| Formula | Symmetry | Theory | Remark | Result |
|---|---|---|---|---|
| rhombohedral vanadium(III) chloride | R-3 | RPBE//rev-vdW-DF2 | not checked against measurements; has imaginary modes; open d shells are described poorly without a U | harmonic ΔG of formation from V(s) + Cl<sub>2</sub>(g) at 200 °C and 1 bar Cl<sub>2</sub> -0.878 eV atom⁻¹; harmonic ΔG of formation from V(s) + Cl<sub>2</sub>(g) at 300 °C and 1 bar Cl<sub>2</sub> -0.818 eV atom⁻¹; harmonic ΔG of formation from V(s) + Cl<sub>2</sub>(g) at 400 °C and 1 bar Cl<sub>2</sub> -0.760 eV atom⁻¹ |
| rhombohedral Nb<sub>6</sub>Zn<sub>7</sub> | R-3m | r²SCAN+rVV10//rev-vdW-DF2 | not checked against measurements | harmonic formation free energy at 200 °C -0.177 eV atom⁻¹; harmonic formation free energy at 300 °C -0.169 eV atom⁻¹; harmonic formation free energy at 400 °C -0.161 eV atom⁻¹ |
| monoclinic Ru<sub>4</sub>Al<sub>13</sub> | C2/m | optB88-vdW//rev-vdW-DF2 | not checked against measurements | harmonic formation free energy at 200 °C -0.515 eV atom⁻¹; harmonic formation free energy at 300 °C -0.512 eV atom⁻¹; harmonic formation free energy at 400 °C -0.509 eV atom⁻¹ |
| CrB-type vanadium monoboride | - | r²SCAN+rVV10//rev-vdW-DF2 | not checked against measurements | harmonic formation free energy at 200 °C -0.901 eV atom⁻¹; harmonic formation free energy at 300 °C -0.894 eV atom⁻¹; harmonic formation free energy at 400 °C -0.887 eV atom⁻¹ |
| skutterudite nickel triphosphide | - | optB88-vdW//rev-vdW-DF2 | not checked against measurements | free energy of formation from the elements (solid Ni + black phosphorus) at 200 °C, harmonic approximation -0.276 eV atom⁻¹; free energy of formation from the elements (solid Ni + black phosphorus) at 300 °C, harmonic approximation -0.273 eV atom⁻¹; free energy of formation from the elements (solid Ni + black phosphorus) at 400 °C, harmonic approximation -0.269 eV atom⁻¹ |
| wurtzite zinc oxide | P6<sub>3</sub>mc | rev-vdW-DF2 | not checked against measurements; has imaginary modes | harmonic ΔG of formation from Zn(s) + O<sub>2</sub>(g) at 200 °C and 1 bar O<sub>2</sub> -1.296 eV atom⁻¹; harmonic ΔG of formation from Zn(s) + O<sub>2</sub>(g) at 300 °C and 1 bar O<sub>2</sub> -1.246 eV atom⁻¹; harmonic ΔG of formation from Zn(s) + O<sub>2</sub>(g) at 400 °C and 1 bar O<sub>2</sub> -1.196 eV atom⁻¹ |
| tetragonal dimolybdenum boride | I4/mcm | r²SCAN+rVV10//rev-vdW-DF2 | not checked against measurements | harmonic formation free energy at 200 °C -0.354 eV atom⁻¹; harmonic formation free energy at 300 °C -0.357 eV atom⁻¹; harmonic formation free energy at 400 °C -0.359 eV atom⁻¹ |
| tetragonal Hf<sub>2</sub>Al | I4/mcm | RPBE//rev-vdW-DF2 | not checked against measurements | harmonic formation free energy at 200 °C -0.257 eV atom⁻¹; harmonic formation free energy at 300 °C -0.254 eV atom⁻¹; harmonic formation free energy at 400 °C -0.251 eV atom⁻¹ |
| AlB2-type tantalum diboride | - | rev-vdW-DF2 | not checked against measurements | harmonic formation free energy at 200 °C -0.656 eV atom⁻¹; harmonic formation free energy at 300 °C -0.655 eV atom⁻¹; harmonic formation free energy at 400 °C -0.655 eV atom⁻¹ |
| zincblende aluminum phosphide | - | optB88-vdW//rev-vdW-DF2 | not checked against measurements; has imaginary modes | free energy of formation from the elements (solid Al + black phosphorus) at 200 °C, harmonic approximation -0.741 eV atom⁻¹; free energy of formation from the elements (solid Al + black phosphorus) at 300 °C, harmonic approximation -0.737 eV atom⁻¹; free energy of formation from the elements (solid Al + black phosphorus) at 400 °C, harmonic approximation -0.732 eV atom⁻¹ |
| cubic PdAl | P2<sub>1</sub>3 | optB88-vdW//rev-vdW-DF2 | not checked against measurements; counts from a falsely ferromagnetic state of an element | harmonic formation free energy at 200 °C -0.886 eV atom⁻¹; harmonic formation free energy at 300 °C -0.883 eV atom⁻¹; harmonic formation free energy at 400 °C -0.880 eV atom⁻¹ |
| cubic scandium oxide | Ia-3 | optB88-vdW//rev-vdW-DF2 | not checked against measurements | harmonic ΔG of formation from Sc(s) + O<sub>2</sub>(g) at 200 °C and 1 bar O<sub>2</sub> -3.555 eV atom⁻¹; harmonic ΔG of formation from Sc(s) + O<sub>2</sub>(g) at 300 °C and 1 bar O<sub>2</sub> -3.496 eV atom⁻¹; harmonic ΔG of formation from Sc(s) + O<sub>2</sub>(g) at 400 °C and 1 bar O<sub>2</sub> -3.437 eV atom⁻¹ |
| V8O | P42/mnm | optB88-vdW//rev-vdW-DF2 | not checked against measurements; open d shells are described poorly without a U | harmonic ΔG of formation from V(s) + O<sub>2</sub>(g) at 200 °C and 1 bar O<sub>2</sub> -0.452 eV atom⁻¹; harmonic ΔG of formation from V(s) + O<sub>2</sub>(g) at 300 °C and 1 bar O<sub>2</sub> -0.435 eV atom⁻¹; harmonic ΔG of formation from V(s) + O<sub>2</sub>(g) at 400 °C and 1 bar O<sub>2</sub> -0.418 eV atom⁻¹ |
| tetragonal pentaniobium trisilicide | I4/mcm | r²SCAN+rVV10//rev-vdW-DF2 | not checked against measurements | harmonic formation free energy at 200 °C -0.722 eV atom⁻¹; harmonic formation free energy at 300 °C -0.716 eV atom⁻¹; harmonic formation free energy at 400 °C -0.710 eV atom⁻¹ |
| delta-Ni2Al3 | P-3m1 | r²SCAN+rVV10//rev-vdW-DF2 | not checked against measurements | harmonic formation free energy at 200 °C -0.608 eV atom⁻¹; harmonic formation free energy at 300 °C -0.604 eV atom⁻¹; harmonic formation free energy at 400 °C -0.600 eV atom⁻¹ |
| tetragonal Hf<sub>2</sub>Zn | I4/mmm | rev-vdW-DF2 | not checked against measurements | harmonic formation free energy at 200 °C -0.167 eV atom⁻¹; harmonic formation free energy at 300 °C -0.165 eV atom⁻¹; harmonic formation free energy at 400 °C -0.163 eV atom⁻¹ |
| tetragonal Hf<sub>3</sub>Si<sub>2</sub> | P4/mbm | optB88-vdW//rev-vdW-DF2 | not checked against measurements | harmonic formation free energy at 200 °C -0.709 eV atom⁻¹; harmonic formation free energy at 300 °C -0.705 eV atom⁻¹; harmonic formation free energy at 400 °C -0.702 eV atom⁻¹ |
| orthorhombic platinum hexafluoride | Pnma | rev-vdW-DF2 | not checked against measurements; open d shells are described poorly without a U | harmonic ΔG of formation from Pt(s) + F<sub>2</sub>(g) at 200 °C and 1 bar F<sub>2</sub> -0.840 eV atom⁻¹; harmonic ΔG of formation from Pt(s) + F<sub>2</sub>(g) at 300 °C and 1 bar F<sub>2</sub> -0.777 eV atom⁻¹; harmonic ΔG of formation from Pt(s) + F<sub>2</sub>(g) at 400 °C and 1 bar F<sub>2</sub> -0.714 eV atom⁻¹ |
| Zr3Al2 | P42/mnm | rev-vdW-DF2 | not checked against measurements | harmonic formation free energy at 200 °C -0.384 eV atom⁻¹; harmonic formation free energy at 300 °C -0.381 eV atom⁻¹; harmonic formation free energy at 400 °C -0.378 eV atom⁻¹ |
| tetragonal ditantalum silicide | I4/mcm | r²SCAN+rVV10//rev-vdW-DF2 | not checked against measurements | harmonic formation free energy at 200 °C -0.598 eV atom⁻¹; harmonic formation free energy at 300 °C -0.594 eV atom⁻¹; harmonic formation free energy at 400 °C -0.589 eV atom⁻¹ |
| hexagonal Hf<sub>5</sub>Al<sub>3</sub> | P6<sub>3</sub>/mcm | rev-vdW-DF2 | not checked against measurements; has imaginary modes | harmonic formation free energy at 200 °C -0.279 eV atom⁻¹; harmonic formation free energy at 300 °C -0.278 eV atom⁻¹; harmonic formation free energy at 400 °C -0.277 eV atom⁻¹ |
| PtBr3 | R-3 | RPBE//rev-vdW-DF2 | not checked against measurements | harmonic ΔG of formation from Pt(s) + Br<sub>2</sub>(g) at 200 °C and 1 bar Br<sub>2</sub> 0.088 eV atom⁻¹; harmonic ΔG of formation from Pt(s) + Br<sub>2</sub>(g) at 300 °C and 1 bar Br<sub>2</sub> 0.148 eV atom⁻¹; harmonic ΔG of formation from Pt(s) + Br<sub>2</sub>(g) at 400 °C and 1 bar Br<sub>2</sub> 0.208 eV atom⁻¹ |
| orthorhombic tungsten phosphide | - | optB88-vdW//rev-vdW-DF2 | not checked against measurements | free energy of formation from the elements (solid W + black phosphorus) at 200 °C, harmonic approximation -0.330 eV atom⁻¹; free energy of formation from the elements (solid W + black phosphorus) at 300 °C, harmonic approximation -0.327 eV atom⁻¹; free energy of formation from the elements (solid W + black phosphorus) at 400 °C, harmonic approximation -0.324 eV atom⁻¹ |
| L10 PtZn | - | rev-vdW-DF2 | not checked against measurements | harmonic formation free energy at 200 °C -0.542 eV atom⁻¹; harmonic formation free energy at 300 °C -0.538 eV atom⁻¹; harmonic formation free energy at 400 °C -0.534 eV atom⁻¹ |
| ZrI3 | P63/mcm | optB88-vdW//rev-vdW-DF2 | not checked against measurements; has imaginary modes | harmonic ΔG of formation from Zr(s) + I2(g) at 200 °C and 1 bar I2 -1.038 eV atom⁻¹; harmonic ΔG of formation from Zr(s) + I2(g) at 300 °C and 1 bar I2 -0.980 eV atom⁻¹; harmonic ΔG of formation from Zr(s) + I2(g) at 400 °C and 1 bar I2 -0.923 eV atom⁻¹ |
| hexagonal Ru<sub>2</sub>B<sub>3</sub> | P6<sub>3</sub>/mmc | r²SCAN+rVV10//rev-vdW-DF2 | not checked against measurements | harmonic formation free energy at 200 °C -0.364 eV atom⁻¹; harmonic formation free energy at 300 °C -0.364 eV atom⁻¹; harmonic formation free energy at 400 °C -0.364 eV atom⁻¹ |
| Mo3P | I-42m | rev-vdW-DF2 | not checked against measurements | free energy of formation from the elements (solid Mo + black phosphorus) at 200 °C, harmonic approximation -0.354 eV atom⁻¹; free energy of formation from the elements (solid Mo + black phosphorus) at 300 °C, harmonic approximation -0.354 eV atom⁻¹; free energy of formation from the elements (solid Mo + black phosphorus) at 400 °C, harmonic approximation -0.354 eV atom⁻¹ |
| CoN | F-43m | optB88-vdW//rev-vdW-DF2 | not checked against measurements; has imaginary modes | harmonic ΔG of formation from Co(s) + N<sub>2</sub>(g) at 200 °C and 1 bar N<sub>2</sub> 0.160 eV atom⁻¹; harmonic ΔG of formation from Co(s) + N<sub>2</sub>(g) at 300 °C and 1 bar N<sub>2</sub> 0.200 eV atom⁻¹; harmonic ΔG of formation from Co(s) + N<sub>2</sub>(g) at 400 °C and 1 bar N<sub>2</sub> 0.240 eV atom⁻¹ |
| orthorhombic Hf<sub>2</sub>P | Pnnm | optB88-vdW//rev-vdW-DF2 | not checked against measurements | free energy of formation from the elements (solid Hf + black phosphorus) at 200 °C, harmonic approximation -0.971 eV atom⁻¹; free energy of formation from the elements (solid Hf + black phosphorus) at 300 °C, harmonic approximation -0.966 eV atom⁻¹; free energy of formation from the elements (solid Hf + black phosphorus) at 400 °C, harmonic approximation -0.961 eV atom⁻¹ |
| rhombohedral nickel oxide | R-3m | optB88-vdW//rev-vdW-DF2 | not checked against measurements; open d shells are described poorly without a U | harmonic ΔG of formation from Ni(s) + O<sub>2</sub>(g) at 200 °C and 1 bar O<sub>2</sub> -0.635 eV atom⁻¹; harmonic ΔG of formation from Ni(s) + O<sub>2</sub>(g) at 300 °C and 1 bar O<sub>2</sub> -0.592 eV atom⁻¹; harmonic ΔG of formation from Ni(s) + O<sub>2</sub>(g) at 400 °C and 1 bar O<sub>2</sub> -0.549 eV atom⁻¹ |
| orthorhombic tungsten dichloride dioxide | Pmc2<sub>1</sub> | optB88-vdW//rev-vdW-DF2 | not checked against measurements; has imaginary modes | Gibbs free energy of formation at 200 °C in the harmonic approximation, from solid W, O<sub>2</sub> gas at 1 bar and Cl<sub>2</sub> gas at 1 bar -1.488 eV atom⁻¹; Gibbs free energy of formation at 300 °C in the harmonic approximation, from solid W, O<sub>2</sub> gas at 1 bar and Cl<sub>2</sub> gas at 1 bar -1.423 eV atom⁻¹; Gibbs free energy of formation at 400 °C in the harmonic approximation, from solid W, O<sub>2</sub> gas at 1 bar and Cl<sub>2</sub> gas at 1 bar -1.359 eV atom⁻¹ |
| tetragonal Zr<sub>3</sub>Si | P4<sub>2</sub>/n | RPBE//rev-vdW-DF2 | not checked against measurements | harmonic formation free energy at 200 °C -0.554 eV atom⁻¹; harmonic formation free energy at 300 °C -0.552 eV atom⁻¹; harmonic formation free energy at 400 °C -0.549 eV atom⁻¹ |